Calculated properties

the K2VCl3F(010) surface (space group Immm) (slab thickness = 4.9 Å) was studied in r2SCAN meta-GGA (remark: not the ground state), where its electron affinity equals 1.85 eV.
the NbAsO5(100) surface (space group P4/n) (slab thickness = 16.5 Å) was studied in HSE06 hybrid DFT, where its electron affinity equals 4.81 eV.
Within BEEF-vdW, the Sr5Se4Te(001) surface (space group I4/m) (slab thickness = 9.4 Å) is found to have an electron affinity of 2.37 eV.
An atomically thin sheet of PbAt2 (space group R-3m) (1 monolayer) was studied in HSE06 hybrid DFT, where its electron affinity equals 3.66 eV.
Within mBEEF, the (010) surface of Ga2BP3 (space group Cm) (16.3 Å film) is found to have an electron affinity of 5.00 eV.
A neutral C vacancy (site 2 of 2) in a sheet of ZnB2C8N8 (19-atom cell) was studied in DFT (PBEsol) (remark: doubtful), where its electron affinity equals 5.87 eV.
the Al2SbBi(110) surface (space group I-42d) (slab thickness = 17.7 Å) was studied in vdW-DF2, where its electron affinity equals 3.82 eV.
Within DFT-LDA, an atomically thin sheet of ZrS2I2 (space group P-1) (3-layer-thick film) is found to have an electron affinity of 4.85 eV.
A (11-20) film of HgZn2S3 (about 8 Å thick (on the ordered crystal's own axes), with Se for the outermost S) was studied in DFT (PBEsol), where its electron affinity equals 4.18 eV.
Within r2SCAN meta-GGA, the Bi3InSe6(100) surface (space group Cmc2_1) (slab thickness = 11.5 Å) is found to have an electron affinity of 3.71 eV.
Within HISS, the (001) surface of In2VO5 (space group Cmcm) (15.4 Å film) is found to have an electron affinity of 4.72 eV.
Within DFT (PBEsol), the (110) surface of TaO2 (space group I41/a) (6.8 Å film) is found to have an electron affinity of 3.88 eV.
The (010) surface of Bi2O3 (space group Pbcn) (10.4 Å film) was studied in r2SCAN meta-GGA, where its electron affinity equals 2.23 eV.
Within HSE03+SOC, the Ca3Ag2F8(100) surface (space group P2/m) (slab thickness = 13.3 Å) is found to have an electron affinity of 3.16 eV.
The (001) surface of GeSi4 (space group I41/amd) (6.8 Å film, hydrogen-capped) was studied in MS1, where its electron affinity equals 3.35 eV.
An atomically thin sheet of Sb6Se4Te5 (space group C2/m) (1 monolayer) was studied in rVV10, where its electron affinity equals 4.85 eV.
the AlB3N4(11-20) surface (space group R3m) (slab thickness = 5.4 Å) was studied in HSE06 hybrid DFT, where its electron affinity equals 1.83 eV.
the Al2B2N3As(010) surface (space group Cm) (slab thickness = 5.3 Å) was studied in optB88-vdW, where its electron affinity equals 3.99 eV.
Within DFT (PBEsol), the (110) surface of MgBeSe2 (space group I-42d) (8.0 Å film) is found to have an electron affinity of 3.12 eV.
the MgCd2S3(100) surface (space group Cmc2_1) (slab thickness = 18.4 Å) was studied in r2SCAN meta-GGA, where its electron affinity equals 4.04 eV.
A sheet of Sb4SeTe5 (space group P2/m) (1 layer) was studied in DFT-LDA, where its electron affinity equals 4.40 eV.
Within HISS, the AgGaSTe(010) surface (space group Cc) (slab thickness = 8.4 Å) is found to have an electron affinity of 3.62 eV.
the Mg5S4Se(100) surface (space group I4/mmm) (slab thickness = 3.7 Å) was studied in r2SCAN meta-GGA, where its electron affinity equals 3.03 eV.
An atomically thin sheet of Bi2Se2Te was studied in r²SCAN+rVV10 (remark: doubtful), where its electron affinity equals 4.46 eV.
Within HSE06 hybrid DFT, the Ti3Pt2NiSi3(010) surface (space group Imm2) (slab thickness = 12.2 Å) is found to have an electron affinity of 3.94 eV.
the Tl2HgSnTe4(100) surface (space group I-42m) (slab thickness = 4.2 Å) was studied in mBEEF, where its electron affinity equals 4.61 eV.
the Zn3S2Te(11-20) surface (space group P3m1) (slab thickness = 5.9 Å) was studied in DFT (PBEsol), where its electron affinity equals 3.72 eV.
Within r2SCAN meta-GGA, a Sb substitutional on Pb in a sheet of PbFAt (on 1 of 8 sublattice sites) (remark: doubtful) is found to have an electron affinity of 4.22 eV.
Within DFT (PBEsol), the rock-salt PbPo(110) surface (slab thickness = 9.3 Å) is found to have an electron affinity of 4.07 eV.
the inverse trirutile Cr2WO6(100) surface (slab thickness = 4.6 Å) was studied in HSE06 hybrid DFT (remark: not the ground state), where its electron affinity equals 4.62 eV.
the MgPbSnSe3(11-20) surface (space group P3m1) (slab thickness = 4.1 Å) was studied in r2SCAN meta-GGA, where its electron affinity equals 3.00 eV.
the TlNO2(10-10) surface (space group P3_121) (slab thickness = 15.9 Å) was studied in HSE06 hybrid DFT (remark: doubtful: the cells may differ in a second way, such as a distortion that only some of them made, so their differences needn't come from the stated change), where its electron affinity equals 2.74 eV.